First-principles data

compound & symmetry & case & method & remark & result \\
\hline
Pd(111) + 1.0 F nm⁻² (terrace) & - & etch step *Pd + *F → PdF(g) (the Pd is an adatom, and takes F from the terrace), 1.05 nm² surface cell & r2SCAN+rVV10 & r2SCAN+rVV10's magnetism here may be an artefact; the open-shell product is less sure & ZPVE correction to the reaction energy to the isolated products -0.03 eV \\
hydroxylated m-HfO2(001) at a bridging OH coverage of 7.6 nm⁻² & - & F atom (bonded to Si, and to Hf of the surface) of intact adsorbed SiF4, at a coverage of 0.95/nm² & PBEsol ΔSCF on r2SCAN+rVV10 geometries & its lab check passed, but had no case like this & EB(F 1s) (adsorbate-free surface E_vac = 0, calibrated to one experimental line) 690.64 eV \\
surface reaction O3_ads → O2_ads + O_ads on Rh(111) with 4.0 × 10¹⁴ cm⁻² of preadsorbed Cl & - & surface cell area 1.01 nm² & optB88-vdW//rev-vdW-DF2 & the same calculation in rev-vdW-DF2 missed its lab check on clean surfaces' barriers; a stray imaginary mode, so a lower structure may lie near; any barrier to entering the layer is left out; no saddle was found on the path & apparent activation energy along the proposed path, relative to the reactant in the gas phase -2.49 eV \\
antimonselite (antimony selenide) & - & iodine atom occupying a selenium lattice site, Wyckoff position 4c, 3-fold coordinated by Sb, mean distance 2.76 Å, elemental reservoirs & r2SCAN+rVV10 with HSE06 band edges & a lower state may be missing; not checked against measurements & defect formation energy at mid-gap 0.13 eV; energetically most favorable charge state, Fermi level halfway between VBM and CBM 1 e \\
free-standing (001) slab of antipolar orthorhombic (Pbca) ZrO2 with 6 cation layers & - & indexed on a 10.1 × 5.3 × 5.1 Å cell, clean surfaces, 1 La substituting for Zr and 1 interstitial H per 53 Å² cell, dopants in the subsurface cation layer & r2SCAN+rVV10 & not checked against measurements & ECN_av(La) 6.5; mean La–ligand bond length 2.460 angstrom; average net Bader charge per La atom 2.19 e; nearest La–H separation 3.21 angstrom; average bond vector change in regions remote from the dopants 0.03 angstrom \\
amorphous Ga2O3 & - & Ga atom (bonded to 5 O at 1.88 to 2.02 Å), non-defective cell, melt-quench realization 8 & r²SCAN & such values missed their lab check; a learned potential made the glass; the sign means little, as η is near 1 & ⁷¹Ga C_Q 12.5 MHz; EFG asymmetry parameter η 0.97 \\
Au on W's site in amorphous W50Si20N30 & - & mean over sites & r²SCAN & not checked against measurements; a learned potential made the glass & E_sub with μ_Au and μ_W set to the bulk elements 1.79 eV \\
Sc-Al compound ScAl & Pm-3m & palladium diffusion by exchange with a vacancy, Al-substitutional, in a pair with V_Al, rich limits at Δμi = 0 or zero vacancy formation energy, whichever is reached first, without other compounds & RPBE on r2SCAN geometries & the same calculation in r2SCAN missed its lab check; the whole cell distorts, so it may depend on the cell's size; an upper bound; diffusion in real samples may be far faster & Q with thermal equilibrium vacancies (Sc-rich limit) 2.66 eV; Q with thermal equilibrium vacancies (Al-rich limit) 3.52 eV \\
amorphous indium gallium zinc oxide with an atomic ratio of In:Ga:Zn = 1:1:4 & - & Zn atom (bonded to 4 O; 3.80 Å from the defect) at an O vacancy with one H 3.8 Å away (charge -1; as H on metal; the missing O was bonded to 1 In, 1 Ga and 2 Zn; the metals nearest to the vacant site are Zn at 1.6 Å, In at 1.6 Å, Zn at 2.1 Å, Zn at 2.4 Å and Ga at 2.9 Å) & HSE06 on r2SCAN geometries & such values missed their lab check; a learned potential made the glass; it may ionize in a larger cell; metals trap two of the electrons, and in HSE06 such forms are almost never as stable as charge +1 & ⁶⁷Zn quadrupolar coupling constant C_Q 19.6 MHz \\
4-atom Ir cluster on hydroxylated α-Al2O3(0001), with 15.3 bridging OH per nm² & - & most stable configuration found, no reaction with the surface & rev-vdW-DF2 & the same calculation in r2SCAN+rVV10 missed its lab check; the intact adatom is only metastable & energy gain per atom on clustering of isolated adatoms (positive if clustering is favorable) 2.75 eV; binding energy of one atom to the rest of the adsorbed cluster, relative to an isolated adatom (positive if bound) 4.29 eV \\
gaseous CO(OH)2 & - & name: carbonic acid & binary-encounter-Bethe (BEB) theory on G0W0 levels//ωB97X-D3(BJ) & not checked against measurements & total ionisation cross section σ_ion for 12 eV electrons 0.00963 Å²; total ionisation cross section σ_ion for 15 eV electrons 0.365 Å²; total ionisation cross section σ_ion for 20 eV electrons 1.44 Å²; total ionisation cross section σ_ion for 30 eV electrons 3.54 Å²; total ionisation cross section σ_ion for 50 eV electrons 5.75 Å²; total ionisation cross section σ_ion for 70 eV electrons 6.58 Å² \\
step HCOOH* → HCO* + OH* on the (111) surface of iridium precovered with 1.2 (EtCp) per nm² & - & surface cell area 1.61 nm² & rev-vdW-DF2 & this method missed its lab check on clean surfaces' barriers; any barrier to entering the layer is left out & apparent activation barrier, referenced to the gas-phase reactant -0.37 eV \\
the gas-phase dissociation YCl2(NiPr2) → YCl2 + NiPr2 & - & - & ωB97M-V//ωB97X-D3(BJ) & not checked against measurements & ΔE_diss(0 K) 3.97 eV \\
TiSi2(001) (Strukturbericht C54, clean surface) & - & C atom (bonded to F, and to 2 Si and 2 Ti of the surface) of intact adsorbed CF, at a coverage of 0.64/nm² & RPBE ΔSCF on r2SCAN+rVV10 geometries & not checked against measurements; the thin slab distorts; the surface is metastable, as it has a lower form; at best metastable, as a reacted form is lower & XPS chemical shift of C 1s vs. C bonded to 4 H in CH4(g) (adsorbate-free surface work function added) -2.44 eV \\
hexagonal boron nitride & - & carbon atom occupying a boron lattice site complexed with a carbon atom occupying a nitrogen lattice site, at the measured lattice, charge -1, C2v symmetry, atom: one of the defect's two C, with 1 C and 2 N as neighbours & HSE & - & highest single-atom vibrational wavenumber with all other atoms frozen 1203 cm^-1 \\
TiN(111) capped by a complete NH layer occupying the next N layer's sites & - & reaction N-TiCl3* + H → N-TiCl2* + HCl (ligand's removal by a hydrogen atom; following N-H* + TiCl4 → N-TiCl3* + HCl; the grafted Ti is bonded to one N and two NH of the surface), 0.93 nm² surface cell & RPBE//r2SCAN+rVV10 & not checked against measurements & E_ads of the unreacted molecule (negative = bound) 0.09 eV; ΔE_rxn from the separated reactants to the separated products -2.06 eV; reaction energy from separated reactants to adsorbed products, before desorption -2.17 eV; energy of desorption of the gaseous product 0.11 eV \\
CH3CCH3(ads) → CH3CCH2(ads) + H(ads) on NiSi(010) (Ni/Si termination, b < a < c) & - & - & harmonic transition-state theory on optB88-vdW//rev-vdW-DF2 & the same calculation in rev-vdW-DF2 missed its lab check on barriers; the barrier may be too low, as DFT didn't follow the whole path & lg(k_fwd/s⁻¹) at 200 °C 3.2; lg(k_fwd/s⁻¹) at 300 °C 4.9; lg(k_fwd/s⁻¹) at 400 °C 6.0; log10 of the backward rate constant in site⁻¹ s⁻¹ at 300 °C and unit coverages 4.8 \\
amorphous GaZnO_x (Ga/Zn = 5/1) & - & O atom (of a hydroxyl; neighbours Ga at 1.86 Å (which has 4 O), Ga at 2.04 Å (5 O); H at 1.007 Å; 1.01 Å from the defect) at interstitial H (charge +1; as a hydroxyl; nearest metals Ga at 2.3 Å, Ga at 2.5 Å, Zn at 2.6 Å, Ga at 2.6 Å and Zn at 3.1 Å), broadening width 1 eV, energies corrected to reproduce the experimental peak in ZnO & r2SCAN with half a core hole & such values missed their lab check; a learned potential made the glass & rising-edge energy at 0.25 Mb in the O K-edge absorption spectrum 533.44 eV; O K-edge absorption centroid position in the 528–548 eV window 540.80 eV; X-ray absorption peak energy Ep (O K edge, 1st of 3 peaks) 534.8 eV; O K-edge absorption peak energy (2nd of 3 peaks) 541.4 eV; energy position of peak 3 of 3 in the O K-edge absorption spectrum 544.8 eV \\
gaseous nPrSH & - & name: 1-propanethiol & G0W0@ωB97X-D3(BJ)//ωB97X-D3(BJ) & - & IE of occupied level 1, numbered from the top with degenerate levels merged 9.3 eV; IE of occupied level 2, numbered from the top with degenerate levels merged 11.6 eV; IE of occupied level 3, numbered from the top with degenerate levels merged 12.5 eV; IE of occupied level 4, numbered from the top with degenerate levels merged 12.8 eV; IE of occupied level 5, numbered from the top with degenerate levels merged 13.2 eV; IE of occupied level 6, numbered from the top with degenerate levels merged 13.6 eV \\
amorphous InGaO_x (In/Ga = 1/5) & - & In atom (bonded to 6 O; 2.67 Å from the defect) at interstitial H (charge -1; as a hydroxyl; nearest metals Ga at 2.2 Å, Ga at 2.4 Å, In at 2.7 Å, In at 3.0 Å and Ga at 3.2 Å) & r²SCAN & not checked against measurements; a learned potential made the glass; metals trap two of the electrons, and in HSE06 such forms are almost never as stable as charge +1; includes a lasting rearrangement of the glass; without the cell's charged background, about 0.2 eV higher per unit of positive charge; with the core hole its sign may differ & initial-state ΔBE(In 1s) vs. the In mean in the defect-free film -0.58 eV; initial-state chemical shift of the In 1s XPS binding energy from the same atom's defect-free value -0.63 eV \\
periclase (magnesium oxide) & - & titanium atom occupying a magnesium lattice site complexed with the hydrogen interstitial, charge +1, atom: Mg with 1 H at 1.92 Å and 6 O at 2.05 to 2.26 Å, 1.9 Å from the defect & r2SCAN ΔSCF & such values missed their lab check, which had only other elements; the frozen core may make Mg's shifts 10 to 20% too large & ΔBE(Mg 2p) vs. defect-free bulk 0.71 eV; Mg 2p BE shift due to initial-state effects, relative to the perfect lattice 0.76 eV; ΔEB(Mg 2p) due to final-state effects (vs. the pristine host) -0.05 eV \\
polar orthorhombic (Pca21) ZrO2 with Al on 3.12% of the cation sites and H on 1.56% of the anion sites & - & stress-free, one quasi-random Zr31AlO63H cell, uniform polarization reversal through the tetragonal structure & GGA-PBEsol & not checked against measurements & polarization switching barrier 37.6 meV per formula unit; energy difference between the reversed and initial states at fixed dopant positions 13.7 meV per formula unit; spontaneous polarisation along c, taken as half the switched charge 52.0 μC cm⁻² \\
HfSiO4 & I41/amd & interstitial Pt, in the lowest form on its migration path & GGA-PBEsol & not checked against measurements & relaxation volume in charge state 0 11.0 Å^3 \\
gaseous AlMe2(iPr-amd)⁻ & - & doublet, anion of: (N,N'-diisopropylacetamidinato)dimethylaluminium & ωB97X-D3(BJ) & the ion is at best metastable & zero point energy (ZPE) 8.506 eV \\
aqueous half-reaction [Cu(NH3)5(H2O)]³⁺ + e⁻ ⇌ [Cu(NH3)5]²⁺ + H2O & - & - & ωB97M-V/SMD//B3LYP-D4 with 12 explicit outer waters & the method's mean absolute error on like measurements is 0.19 V & standard reduction potential vs. SHE 2.08 V \\
zinc-blende GaP & F-43m & Ti on Ga's site, charge -1, spin 1, about Td symmetry, nucleus: Ti with 4 P at 2.45 Å, part of the defect and with the most spin & HSE & not checked against measurements & ⁴⁷Ti quadrupolar coupling constant 0.00 MHz \\
additional Sr atom in organosilicate glass (SiCOH) containing one CH3 group for every three Si & - & q = +1 e, Fermi level in mid-gap, arithmetic mean over the global-minimum sites of the cells & r²SCAN & not checked against measurements; the glass is a bond-switching model & E_sol (ref. bulk Sr) -0.59 eV; E_sol vs. isolated Sr atom -2.42 eV \\
amorphous GaZnO_x (Ga/Zn = 1/2) & - & Zn atom (bonded to 4 O; 2.71 Å from the defect) at interstitial H (charge -1; as a hydroxyl; nearest metals Zn at 2.4 Å, Zn at 2.4 Å, Zn at 2.7 Å, Zn at 2.9 Å and Ga at 3.3 Å) & LAK on r2SCAN geometries & such values missed their lab check; a learned potential made the glass; metals trap two of the electrons, and in HSE06 such forms are almost never as stable as charge +1; includes a lasting rearrangement of the glass & ⁶⁷Zn quadrupolar coupling constant C_Q 27.8 MHz \\
bilayer of GaSe-type GaInTe2 (Te-In-Ga-Te from the bottom) on GaSe-type GaInTe2 (Te-Ga-In-Te from the bottom) sliding from AbbA BccB to AbbA CaaC stacking & - & stacking sequence read from the bottom up, capital letters denote anions & HSE06-D3(BJ) on r2SCAN+rVV10 geometries & not checked against measurements & change in electrostatic potential difference across the slab (vacuum above minus vacuum below) 52.9 mV; 2D ferroelectric polarization (half the magnitude of the out-of-plane dipole change per area on switching) 0.234 pC/m \\
vacant O site with F introduced at the defect near the boundary between Si4O5N2 and (001)-oriented Si & - & 1.5 Å from interface 1 on the amorphous Si4O5N2 side & r²SCAN & one site in one model; the passivant doesn't stay bonded at the defect; not checked against measurements & energy gained on binding a free fluorine atom when the Fermi level lies at the conduction band minimum of silicon 4.59 eV \\
HfO2 film on the GaN(0001) substrate & - & O vacancy (charge 0; 2.5 Å into the amorphous HfO2 from the interface at the Ga face (0001) of GaN; nearest its centre are O at 0.8 Å, Hf at 1.9 Å and O at 2.2 Å) in a stack & PBEsol on HSE06 geometries & atoms' shifts narrowly missed their lab check; one small model of the interface; atoms move off their sites & initial-state contribution to the defect-induced Hf 4f binding-energy shift ΔEB of an individual atom 2.6 Å from the defect center (algebraically higher of 2 distinct shifts at that distance) -0.02 eV; defect-induced initial-state O 1s core-level shift for one atom 2.6 Å from the defect center 0.05 eV; defect-induced initial-state O 1s core-level shift for one atom 2.8 Å from the defect center -0.02 eV; defect-induced initial-state O 1s core-level shift for one atom 3.0 Å from the defect center 0.07 eV; defect-induced initial-state O 1s core-level shift for one atom 3.1 Å from the defect center -0.07 eV; defect-induced initial-state Hf 4f core-level shift for one atom 3.1 Å from the defect center -0.04 eV \\
4H-SiC(0001), with one H on each top Si atom & - & band of the bend of SiH bonded to three C (8 modes per cell) at the reacting site after the step Si-H* + Hf(NMe2)4 → Si-Hf(NMe2)3* + HNMe2, 1.0 nm² cell & GGA-PBEsol & not checked against measurements; the product may have lower forms; less sure, as it couples to atoms that were held; rough, from few k-points & total in-plane IR intensity per cell (both components added) 2800 km/mol \\